Calculated properties

Calculations on the reaction O-SiMe2(NMe2)* + H2O2 → O-SiMe(NMe2)(OMe)* + H2O (oxidant's insertion; following O-H* + SiMe2(NMe2)2 → O-SiMe2(NMe2)* + HNMe2; the grafted Si is bonded to one O of the surface) on α-cristobalite SiO₂(101) with single silanols (one OH per surface Si) at 4.9 per nm² (periodic surface cell, 1.63 nm²) with transition-state theory on ωB97M-V//r2SCAN+rVV10 (remark: not checked against measurements; a structure isn't fully relaxed) yield a base-10 logarithm of the rate constant (s⁻¹) at 300 °C, with the adsorbed state as the initial state of -9.9 and a base-10 logarithm of the rate constant (s⁻¹) at 400 °C, with the adsorbed state as the initial state of -6.5. Calculations on the reaction H* + H* → H2(g) (recombinative desorption; both atoms leave one Ge atom) with both atoms from the first of two neighbouring top atoms that aren't dimerised (GeH-H and GeH-H) on H-covered Si(001)-2×1, with its top layer of Ge (periodic surface cell, 2.36 nm²) with transition-state theory on HSE06-D3(BJ)//r2SCAN+rVV10 (remark: r2SCAN+rVV10 missed its lab check on barriers) yield a log10 k (k in s⁻¹) at 400 °C of 1.3, a log10 k (k in s⁻¹) at 600 °C of 4.1, a log10 k (k in s⁻¹) at 800 °C of 5.9 and a log10 k (k in s⁻¹) at 1000 °C of 7.2.